DFT results

Crystal, Space group, System, Theory, Remark, Result
Nb3Co8Pt intermetallic, "P3m1, no. 156", "Hf atom occupying a Nb lattice site (next to 12 Co, 1 Nb and 3 Pt), 1 of 9 replaced", DFT-r2SCAN, not the ground state, mean density of states in a window of roughly ±0.4 eV centred on EF 1.072 states/eV per atom; near-EF spin polarization -30.44 %; net spin magnetic moment per cell 40.42 μB; maximum local spin moment 1.815 μB
Cd2TeSe, "P3m1, no. 156", -, DFT-PBEsol, -, mean atomic volume 31.2 A^3/atom
calcium titanium lead oxide Ca2TiPb3O10, "P-1, no. 2", -, DFT-r2SCAN, -, hole conductivity effective mass (directional harmonic mean) 2.675 m0; mixing enthalpy with respect to P-1 CaTi2O5 and P-1 CaPb2O5 29.73 meV atom⁻¹
VMo3Ru12 intermetallic, "Imm2, no. 44", -, DFT-r2SCAN, -, bulk modulus B0 314 GPa
CoAsS, P213, -, DFT-PBEsol, -, median energy of optical transitions 2.679 eV
ZnReF6, R-3, -, SevenNet-l3i5 (machine-learned potential), without LO-TO splitting, highest optical phonon frequency at Γ 650 1/cm
MoTaS3Se, "P3m1, no. 156", "neutral Mo antisite on the S site (site 3 of 6), 36 atoms/cell", r2SCAN+rVV10, -, mean outward relaxation of the nearest neighbours around the defect -0.205 Å; maximum atomic displacement in the host lattice 0.385 Å
mercury zinc telluride Hg2ZnTe3, "P3m1, no. 156", "Li atom occupying a Hg lattice site (site 1 of 2), 1 of 8 replaced", DFT-HSE06, doubtful: it includes the strain energy of another functional's geometry, substitution energy -0.62 eV
Hf2SSe3, "Pmn21, no. 31", "isolated sheet, 1 monolayer", r2SCAN+D3(BJ), -, formation energy -1.55 eV/atom
Ti2MoRu intermetallic, "P4/mmm, no. 123", "neutral missing Ti atom, pure-element reservoirs, 32-atom supercell", PET-OMat-S (machine-learned potential), -, E_f 3.71 eV
gold copper silicide Au2Cu8Si, "C2/m, no. 12", "(100) surface plane, 19.0 Å slab", HISS, doubtful: it includes the strain energy of another functional's geometry, surface energy 1.37 J/m^2
Bi3Sb5O4S8, Imm2, -, PBEsol+D3, doubtful: it includes the strain energy of another functional's geometry, mixing enthalpy with respect to P4/nmm Bi2OS2 and P4/nmm Sb2OS2 -4.065 meV atom⁻¹
InZnNO, "Pmc21, no. 26", "(010) surface plane, 11.6 Å slab", DFT-PBEsol, -, valence band maximum below the vacuum level 5.52 eV
Cd2HgS2Se, Imm2, "(010) surface, 4.2 Å film", DFT-HSE06, -, theoretical electronic band gap 2.42 eV
Al2In2NP3, "Pmm2, no. 25", "neutral N antisite on the P site (site 1 of 2), pure-element reservoirs, 32-atom supercell", DFT-PBEsol, -, E_f 0.00 eV
LuCd intermetallic, -, "(110) thin film, approximately 13 Å thick, with In on the outermost Cd sites", WC, -, work function 3.68 eV